DFT results

fergusonite yttrium orthoniobate, zirconium replacing niobium, substituted fraction x = 1/4
functional: r²SCAN
ΔE_sub: 1.03 eV

Si2CGe (space group P3m1), Sb substituting for Ge, 1 in 9
functional: PBE
remark: doubtful: it includes the strain energy of another functional's geometry
ΔE_sub: 1.80 eV

tetragonal Ba2SnO4 (dibarium stannate) (space group I4/mmm), indium replacing tin, substituted fraction x = 1/5
functional: PBE
ΔE_sub: 2.20 eV

trigonal C2Na2Pd (space group P-3m1), phosphorus replacing carbon, substituted fraction x = 1/12
functional: PBE
remark: doubtful: it includes the strain energy of another functional's geometry
ΔE_sub: 0.65 eV